First-principles data

Task: estimate the GGA-PBE result for the AuFeSe$_2$ (11-20) surface (R3m, rhombohedral) (t$_{film}$ = 4.1 Å).
Answer: average nearest-neighbor distance 2.427 Å, slab thickness d between the centres of the outermost atoms 2.230 Å and closest atom–atom distance 2.404 Å